Simulation summary

vanadium ruthenium boride VRuB [P-62m, no. 189] by r²SCAN → average Bader volume per V atom 8.7 Å³, average Bader volume per Ru atom 14.5 Å³, average Bader volume per B atom 9.1 Å³
intermetallic La6Cu5Au [Immm, no. 71] by r²SCAN → optical dielectric constant (real part, 633 nm) -1.4, imaginary part of the dielectric function at 633 nm 16
FeInF6 [P-31c] by r2SCAN+U → energy above the convex hull 13 meV/atom, mass per unit volume 4.51 g/cm^3
intermetallic TaNb14In [P4/mmm, no. 123] by r²SCAN → average Bader volume per Ta atom 19.0 Å³, average Bader volume per Nb atom 17.9 Å³, average Bader volume per In atom 21.7 Å³
Sr2NdCu2GaO7 [Ima2, no. 46] by r²SCAN → b-axis hole mass mh,b 0.34 m_0, c-axis hole effective mass 0.51 m_0
thallium barium plutonium fluoride TlBa2PuF8 [I-4m2, no. 119] by r2SCAN+U → total magnetic moment per atom 0.4 μB per atom
RbBa2Mg2F9 [R3m] by r2SCAN+SOC → valence-band spin splitting Δv 2 meV, conduction band spin-splitting energy 0.00 meV
C26H16N4O4 [P-1, no. 2] by r2SCAN+rVV10 → bulk modulus B0 16 GPa
intermetallic La5PdBi2 [Pnma, no. 62] by r2SCAN+rVV10 → shortest La–Pd bond length 2.92 angstrom, shortest La–Bi bond length 3.34 angstrom
CsRb2BO3 [Pmmn, no. 59] by r²SCAN → n(Cs 5p) per atom summed over filled states 5.9, VBM-referenced center of mass of the occupied Cs 5p partial DOS -8.42 eV, n(Rb 4p) per atom summed over filled states 5.9, VBM-referenced center of mass of the occupied Rb 4p partial DOS -10.66 eV, n(B 2p) per atom summed over filled states 1.1, VBM-referenced center of mass of the occupied B 2p partial DOS -3.60 eV
Ca6MgAg2 [Immm] by r²SCAN → n(Ag 4d) per atom summed over filled states 9.9, Ag 4d-band center vs. EF (occupied states) -5.13 eV
rubidium potassium bromide RbK5Br6 [C2/m, no. 12] by r2SCAN+rVV10 shifted to the HSE06 gap → optical absorption edge at 1 μm⁻¹ (direct transitions only) 5.65 eV, theoretical offset of the absorption onset above the band gap 0.01 eV, optical absorption edge at 10 μm⁻¹ (direct transitions only) 6.40 eV, coefficient of direct absorption for 589 nm light 0.00 per μm, ideal solar cell efficiency η (thickness L = 0.5 μm, direct absorption) 0.0 %
potassium technetium phosphide KTcP [P4/nmm, no. 129] by r2SCAN+rVV10 → unscreened free-electron (Drude) plasma energy 3.37 eV, lowest bare plasma energy over all polarisations 1.68 eV, lowest plasmon energy ħω_pl 6.82 eV, solar absorptance of an opaque sample 59 %, T_lum (film thickness 10 nm) 61 %, width of the hyperbolic frequency range 0.18 eV
potassium protactinium neptunium selenide K2PaNpSe4 [P2/m, no. 10] by r2SCAN+rVV10 → average Bader volume per K atom 21.2 Å³, average Bader volume per Pa atom 22.7 Å³, average Bader volume per Np atom 22.6 Å³, average Bader volume per Se atom 37.1 Å³
Sr2EuTeO6 [P21/c], 151Eu Mössbauer spectrum by r²SCAN → chemical isomer shift of europium with respect to EuF3 -9.3 mm/s, nuclear quadrupole coupling constant of europium -4.43 mm/s, Vzz at the Eu nucleus -3.52 ×10²¹ V/m², quadrupole asymmetry parameter for europium 0.87
BaMg11Zn [C2/m] by r²SCAN → imaginary part of the interband dielectric function at 3 eV 4.7, imaginary part of the interband dielectric function at 5 eV 1.1
KUBS4 [P21/m, no. 11] by r²SCAN → n(K 3p) per atom summed over filled states 6.0, VBM-referenced center of mass of the occupied K 3p partial DOS -13.76 eV, n(U 6d) per atom summed over filled states 2.2, n(U 5f) per atom summed over filled states 2.9, VBM-referenced center of mass of the occupied U 5f partial DOS -0.66 eV, n(B 2p) per atom summed over filled states 2.3
calcium iridium arsenide CaIrAs [I41md, no. 109] by r²SCAN → ⟨q_Bader⟩(Ca) 1.45 e, ⟨q_Bader⟩(Ir) -1.03 e, ⟨q_Bader⟩(As) -0.42 e
sodium neodymium yttrium sulfide Na3Nd2YS6 [C2/m, no. 12] by r2SCAN shifted to the HSE06 gap (remark: 4f levels left out) → optical absorption edge at 1 μm⁻¹ (direct transitions only) 3.79 eV, theoretical offset of the absorption onset above the band gap 0.65 eV, optical absorption edge at 10 μm⁻¹ (direct transitions only) 3.85 eV, coefficient of direct absorption for 589 nm light 0.00 per μm, ideal solar cell efficiency η (thickness L = 0.5 μm, direct absorption) 0.4 %
La3Rh2B2N3 [I4/mmm, no. 139] by r²SCAN → ⟨q_Bader⟩(La) 1.76 e, ⟨q_Bader⟩(Rh) -0.51 e, ⟨q_Bader⟩(B) 0.79 e, ⟨q_Bader⟩(N) -1.95 e
intermetallic Mg3Ni2Pd [P4/mmm, no. 123] by r²SCAN → imaginary part of the interband dielectric function at 3 eV 11, imaginary part of the interband dielectric function at 5 eV 3.6
Ba7Rh(BO3)6 [R-3] by r²SCAN → me* 31.00 m_0
silver scandium telluride AgSc5Te8 [F-43m, no. 216] by r2SCAN+rVV10 → Vzz at the Ag nucleus 0.00 ×10²¹ V/m²
strontium holmium tantalum oxide Sr2HoTaO6 [P21/c, no. 14] by r²SCAN → elastic stiffness constant C46 6.0 GPa